[DFT-PBEsol] InGaZnO4 (space group R3m, No. 160), Cd-for-Ga substitution, 1 of 4 replaced (remark: doubtful): total magnetization of the cell = 0.940 μB